First-principles data

formula; system; method; remark; result
hydroxylated monoclinic ZrO2 (-111) surface with a bridging OH density of 4.5 nm⁻²; "reaction [C2H5O]* + Hf(NMe2)4 → NMe2* + [C2H5O]Hf(NMe2)3 (Hf(NMe2)4 = tetrakis(dimethylamido)hafnium) at a full inhibitor layer of ethanol (bound by EtOH + OH* → C2H5O* + H2O; 4.5 per nm²), less one molecule per cell,, A = 1.33 nm², P = 10 Pa"; transition-state theory on r2SCAN+rVV10; "not checked against measurements; a higher saddle may lie on the way; no saddle was found; the products lie above the transition state; with estimated vibrations"; "log10 of the site-normalized net reaction rate in s⁻¹ at 150 °C, with competing channels neglected -20.6; log10 of the site-normalized net reaction rate in s⁻¹ at 250 °C, with competing channels neglected -16.1; log10 of the site-normalized net reaction rate in s⁻¹ at 350 °C, with competing channels neglected -13.0"
methylated a-SiO2 (SiOCH model) with 2.8 Si-CH3 and 1.4 OH per nm²; reaction O-H* + Ru(EtCp)(dmpd) → O-Ru(EtCp)* + Hdmpd (Ru(EtCp)(dmpd) = (2,4-dimethylpentadienyl)(ethylcyclopentadienyl)ruthenium), A = 1.45 nm², P = 10 Pa; transition-state theory on HSE06-D3(BJ)//r2SCAN+rVV10; "r2SCAN+rVV10 missed its lab check on sticking probabilities; one patch of a glass that a learned potential made; the product can fall back, so it assumes a further step that takes 1 s; the saddle may be that of another motion; the slab may have a lower form"; "log10 of the site-normalized net reaction rate in s⁻¹ at 150 °C, with competing channels neglected -8.2; log10 of the site-normalized net reaction rate in s⁻¹ at 250 °C, with competing channels neglected -5.8; log10 of the site-normalized net reaction rate in s⁻¹ at 350 °C, with competing channels neglected -4.5; log10 of the site-normalized net reaction rate in s⁻¹ at 450 °C, with competing channels neglected -3.9"